Computed values

At the SCAN level, Li substituting for Ge in thortveitite-type Sc2Ge2O7 (C2/m) (25% Li) shows a net spin magnetization integrated over the cell of 3 μB and a largest atomic spin magnetic moment of 0.655 μB.
According to OFR2, Ag on the Hg site (Ag(Hg)) (next to 1 Se and 3 Te) in Cd4Hg2Se3Te3 (P3m1) (1 out of 6) (remark: doubtful: the moment doesn't fit the electron count, so bands are partly filled on this k-mesh) has a net spin magnetization integrated over the cell of 0.555 μB and a largest atomic spin magnetic moment of 0.058 μB.
According to r2SCAN, neutral interstitial H (H(i)) in LiScAs2O7 (C2) (periodic cell with 33 atoms) has a net spin magnetization integrated over the cell of 1 μB and a largest atomic spin magnetic moment of 0.163 μB.
At the r2SCAN level, a neutral F vacancy in FrSrF3 (Pm-3m) (35-atom cell) shows a net spin magnetization integrated over the cell of 1 μB and a largest atomic spin magnetic moment of 0.028 μB.
According to BLYP, Rb substituting for Ba in BaCaO2 (Pnma) (1 in 8) (remark: doubtful: the moment doesn't fit the electron count, so bands are partly filled on this k-mesh) has a net spin magnetization integrated over the cell of 0.778 μB and a largest atomic spin magnetic moment of 0.180 μB.
According to MS0, Bi on the Te site (Bi(Te)) (next to 2 Ba and 2 La) in BaLa2Te4 (Cmcm) (1 out of 16) has a net spin magnetization integrated over the cell of 1.001 μB and a largest atomic spin magnetic moment of 0.317 μB.
According to SOGGA, In on the Co site (In(Co)) in Sr3CoPtO6 (R-3c) (1 out of 4) has a net spin magnetization integrated over the cell of 7.999 μB and a largest atomic spin magnetic moment of 2.351 μB.
According to revPBE0, Hf on the Y site (Hf(Y)) in Ba2YOsO6 (Fm-3m) (1 out of 4) (remark: not the ground state; doubtful) has a net spin magnetization integrated over the cell of 1 μB.
At the r2SCAN+rVV10 level, Te on the Br site (Te(Br)) (next to 3 Mn) in a sheet of PbMn2Br6 (1 out of 18) shows a net spin magnetization integrated over the cell of 29 μB and a largest atomic spin magnetic moment of 4.623 μB.
According to r2SCAN, In on the Sn site (In(Sn)) (site 2 of 4) in ordered PbSn2Se2.5Te0.5 (P3m1) (1 out of 12) (remark: doubtful: the moment doesn't fit the electron count, so bands are partly filled on this k-mesh) has a net spin magnetization integrated over the cell of 0.778 μB and a largest atomic spin magnetic moment of 0.169 μB.
According to r2SCAN0, Ti on the Sn site (Ti(Sn)) in rock-salt SnTe (1 out of 16) has a net spin magnetization integrated over the cell of 2 μB and a largest atomic spin magnetic moment of 1.687 μB.
At the PBEsol level, S on the O site (S(O)) (next to 4 V) in V2Si2O7 (Fd-3m) (1 out of 28) shows a net spin magnetization integrated over the cell of 16 μB and a largest atomic spin magnetic moment of 1.664 μB.
At the BEEF-vdW level, a neutral missing H atom (v(H)) (14-fold site) in EuMg2H6 (P4/mmm) (periodic cell with 36 atoms) (remark: doubtful) shows a net spin magnetization integrated over the cell of 29 μB.
According to PBEsol, Ti substituting for Ag in chalcopyrite AgGaS2 (I-42d) (1 in 8) (remark: doubtful: the moment doesn't fit the electron count, so bands are partly filled on this k-mesh) has a net spin magnetization integrated over the cell of 2.186 μB and a largest atomic spin magnetic moment of 1.292 μB.
According to LDA, Sb on the Te site (Sb(Te)) (next to 3 Ge and 2 La) in LaAgGeTe3 (P21/m) (1 out of 12) (remark: doubtful) has a net spin magnetization integrated over the cell of 0.489 μB and a largest atomic spin magnetic moment of 0.071 μB.
At the PBEsol level, P on the S site (P(S)) (site 1 of 3) in ordered Mg0.5Zn0.5S0.75Se0.25 (Pm) (1 out of 12) shows a net spin magnetization integrated over the cell of 1 μB and a largest atomic spin magnetic moment of 0.285 μB.
According to SOGGA, Mn on the Cu site (Mn(Cu)) (site 1 of 4) in PdAu2Cu4Sn5 (P3m1) (1 out of 12) (remark: doubtful) has a net spin magnetization integrated over the cell of 3.045 μB.
At the TASK level, a neutral missing Ag atom (v(Ag)) (site 1 of 2) in Ag2PbSnCl6 (R3) (periodic cell with 30 atoms) shows a net spin magnetization integrated over the cell of 1.008 μB and a largest atomic spin magnetic moment of 0.363 μB.
According to HSE06, B on the N site (B(N)) (next to 3 Hf and 3 Zr) in Hf2Zr2VN5 (R-3m) (1 out of 20) has a net spin magnetization integrated over the cell of 10.43 μB and a largest atomic spin magnetic moment of 2.172 μB.
According to PBEsol, N on the O site (N(O)) (3-fold site) in LuBiO4 (C2/c) (1 out of 16) has a net spin magnetization integrated over the cell of 1 μB and a largest atomic spin magnetic moment of 0.681 μB.
At the PBEsol level, S on the Br site (S(Br)) (4-fold site) in CsAg2Br3 (Cmcm) (1 out of 12) shows a net spin magnetization integrated over the cell of 0.981 μB and a largest atomic spin magnetic moment of 0.221 μB.
According to HSE06, a neutral missing Pu atom (v(Pu)) in PuO (R-3m) (periodic cell with 28 atoms) has a net spin magnetization integrated over the cell of 6.003 μB and a largest atomic spin magnetic moment of 4.551 μB.
At the PBEsol level, Ta on the Sc site (Ta(Sc)) (site 2 of 2) in Y3ScO6 (R-3) (1 out of 4) shows a net spin magnetization integrated over the cell of 1.981 μB and a largest atomic spin magnetic moment of 1.072 μB.
At the PBEsol level, Zn on the Sc site (Zn(Sc)) in scheelite-type ScVO4 (1 out of 10) (remark: doubtful) shows a net spin magnetization integrated over the cell of 0.448 μB and a largest atomic spin magnetic moment of 0.016 μB.